DFT results

Sr₂FeAs₂O₆ (space group C2/m) by r2SCAN → maximum local spin moment 3.488 μ_B